Computed values

* hydroxylated α-cristobalite SiO2(101) (4.9 OH/nm², single silanols), etch step (*O)3Si(CF3) + H2O(g) → (*O)2Si(CF3)(OH) + *OH (H2O breaking the Si-O back bond), periodic slab with a lateral area of 1.63 nm²: r2SCAN+rVV10 ΔZPE‡ (relative to the adsorbed state) -0.11 eV, zero-point correction to the barrier measured from the separated reactants 0.00 eV, ZPE correction to E_ads (before reaction) 0.11 eV, zero-point vibrational energy (ZPVE) contribution to the reaction energy from isolated reactants to product 0.10 eV
* clean GaAs(001)-β2(2×4), reaction SiH4(g) → SiH3* + H* (dissociative adsorption; SiH3 goes to the As atom and H to the Ga atom) at a threefold atom at the trench's edge and the dimer atom that it bears (bare Ga and bare As), 2.55 nm² cell: r2SCAN+rVV10 ΔZPE‡ (transition state minus adsorbed state) -0.02 eV, difference in zero-point energy between the transition state and the separated reactants 0.01 eV, ΔZPE_ads before reaction 0.03 eV, zero-point correction to ΔE_rxn, from the separated reactants to the product 0.03 eV
* clean Ga-adatom GaN(0001)-(2×2) surface, reaction C3H8(g) → CH(CH3)2* + H* (dissociative adsorption; CH(CH3)2 goes to the Ga rest atom and H to the Ga adatom) at an adatom and the nearest rest atom (bare Ga and bare Ga), 1.05 nm² slab cell: r2SCAN+rVV10 ΔZPE‡ (transition state minus adsorbed state) -0.19 eV, difference in zero-point energy between the transition state and the separated reactants -0.19 eV, ΔZPE_ads before reaction 0.01 eV, zero-point correction to ΔE_rxn, from the separated reactants to the product -0.09 eV
* hydroxylated monoclinic HfO2(001), with 7.6 bridging OH per nm², reaction O-H* + HfCl4 → O-HfCl3* + HCl (first ligand exchange), 1.06 nm² cell: r2SCAN+rVV10 (remark: the saddle covers only a later part of the step) ΔZPE‡ (transition state minus adsorbed state) -0.12 eV, difference in zero-point energy between the transition state and the separated reactants -0.10 eV
* otherwise H-covered Si(001)-2×1, with its top three layers of Ge, reaction Cl* + H* → HCl(g) (recombinative desorption) with one atom from each of two neighbouring top atoms that aren't dimerised (GeH-Cl and GeH-H), 2.36 nm² cell: r2SCAN+rVV10 ΔE_ZPE of activation -0.13 eV, zero-point vibrational energy (ZPVE) correction to the reaction energy for forming the separated products -0.06 eV
* H-covered Ge(100)-(2×1) at 1 ML (one H per dimer atom), reaction Ge-H* + AlMe2(OiPr) → Ge-AlMe(OiPr)* + CH4 (ligand exchange on a hydrogen-ended surface), 1.28 nm² slab cell: r2SCAN+rVV10 ΔZPE‡ (transition state minus adsorbed state) -0.02 eV, difference in zero-point energy between the transition state and the separated reactants -0.01 eV, ΔZPE_ads before reaction 0.01 eV, zero-point energy correction to the reaction energy from the separated reactants to the separated products 0.08 eV
* clean 2×1 surface of pseudomorphic Si0.75Ge0.25(001) with the Si in-plane lattice parameter (in-plane strain −1.0%), reaction AsH3(g) → AsH2* + H* (dissociative adsorption) at the two atoms of one dimer (bare Ge and bare Ge), 2.36 nm² slab cell: r2SCAN+rVV10 (remark: one random arrangement of the alloy; the adsorbed state is at another site) ΔZPE‡ (transition state minus adsorbed state) -0.09 eV, ΔZPE_ads before reaction 0.07 eV
* otherwise chlorine-terminated Si(001)-2×1 surface, reaction AlCl3(g) → AlCl2* + Cl* (dissociative adsorption) at the two atoms of one dimer (bare Si and bare Si), periodic cell with a 2.36 nm² cross section: r2SCAN+rVV10 zero-point correction to the barrier height measured from the adsorbed reactants -0.01 eV, zero-point vibrational energy (ZPVE) correction to the transition state energy with respect to the isolated reactants 0.03 eV, ZPE correction to E_ads (before reaction) 0.04 eV, zero-point correction to the reaction energy (from the separated reactants to the product) 0.04 eV
* RuAl(110) with 6.0 Cl per nm² on its terrace, etch step *AlCl2 + *Cl → AlCl3(g) (the Al is an adatom, and takes Cl from the terrace), lateral cell area of 1.00 nm²: r2SCAN+rVV10 (remark: its electronic state is in doubt; r2SCAN+rVV10's magnetism here may be an artefact) ZPE correction to E_a -0.02 eV, zero-point energy correction to the reaction energy, products separated -0.03 eV
* β-Si3N4(0001) with 6.0 Cl and 6.0 NH per nm², etch step (*N)2(*NH)SiCl + HF(g) + HF(g) → (*N)2(*NH)SiF + HCl(g) + HF(g) (HF replacing Cl, with a second HF as the proton's relay), 1.50 nm² cell: r2SCAN+rVV10 ΔZPE‡ (relative to the adsorbed state) -0.01 eV, zero-point correction to the barrier measured from the separated reactants 0.11 eV, ΔZPE for co-adsorption of both molecules prior to reaction 0.12 eV, zero-point energy correction to the reaction energy from separated reactants to separated products -0.03 eV
* amorphous InGaZnO4 with a surface OH concentration of 6.9 per nm², reaction O-ZnEt* + H2O → O-Zn(OH)* + C2H6 (co-reactant's ligand exchange; following O-H* + ZnEt2 → O-ZnEt* + C2H6; the grafted Zn is bonded to two O of the surface), 1.16 nm² slab cell: r2SCAN+rVV10 (remark: one patch of a glass that a learned potential made) ΔZPE‡ (transition state minus adsorbed state) -0.12 eV, difference in zero-point energy between the transition state and the separated reactants 0.00 eV, ΔZPE_ads before reaction 0.13 eV, zero-point energy correction to the reaction energy from the separated reactants to the separated products 0.09 eV
* Cl-covered Pt(111) (0.9 Cl atoms per nm² on the terrace), etch step *PtCl2 + *Cl → PtCl3(g) (the Pt is an adatom, and takes Cl from the terrace), lateral cell area of 1.07 nm²: r2SCAN+rVV10 (remark: its electronic state is in doubt) ZPE correction to E_a -0.01 eV
* otherwise H-covered 4H-SiC(0001) with bilayer steps, reaction Br* + H* → HBr(g) (recombinative desorption) at an atom of a step's edge and a top atom bonded to it (C-Br and Si-H), 2.62 nm² cell: r2SCAN+rVV10 (remark: a structure isn't fully relaxed; its electronic state is in doubt) ΔE_ZPE of activation -0.10 eV
* fluorinated (111) surface of cubic bixbyite In2O3, 3.4 F atoms/nm², ligand transfer F* + SOCl2 → Cl* + SOFCl, which hands Cl to a top In atom (originally bonded to 3 O and 3 F), lateral cell area of 1.78 nm²: r2SCAN+rVV10 zero-point energy correction to the activation barrier, relative to the adsorbed state 0.00 eV, ΔZPE‡ (separated reactants → TS) 0.03 eV, zero-point energy correction to the pre-reaction adsorption energy 0.03 eV
* clean Ti(0001), reaction MoO2Cl2 → MoO2Cl* + Cl* (dissociative adsorption), 1.19 nm² slab cell: r2SCAN+rVV10 (remark: other bonds change too; r2SCAN+rVV10's magnetism here may be an artefact; the saddle covers only a later part of the step) ZPVE correction to the barrier height, referenced to the path's starting point -0.01 eV, difference in zero-point energy between the transition state and the separated reactants 0.01 eV
* F-covered Au(111) (0.9 F atoms per nm² on the terrace), etch step *AuF2 + *F → AuF3(g) (the Au is an adatom, and takes F from the terrace), lateral cell area of 1.16 nm²: r2SCAN+rVV10 ZPE correction to E_a 0.00 eV, zero-point energy correction to the reaction energy, products separated 0.00 eV